First-principles data

## Cd2SSe [C2/m]
HSE06 results
energy relative to the I41/amd ordering: 0.372 meV per atom

## Pb2STe [Cmmm]
r2SCANh results
remark: doubtful: it includes the strain energy of another functional's geometry
energy relative to the I41/amd ordering: -23.43 meV per atom

## BiLa₂Te [Pmmm]
HSE06 results
remark: doubtful: it includes the strain energy of another functional's geometry
energy relative to the I41/amd ordering: 1.015 meV per atom

## sodium bismuth sulfide [Cmmm]
B3LYP results
remark: doubtful: it includes the strain energy of another functional's geometry
energy relative to the I41/amd ordering: -24.14 meV per atom